Simulation summary

* WSnO5 (#26): DFT (PBE) calculated direct band gap 2.128 eV
* cubic ZrOS, +1.5% biaxial strain parallel to (001): HSE06@PBE calculated direct band gap 4.411 eV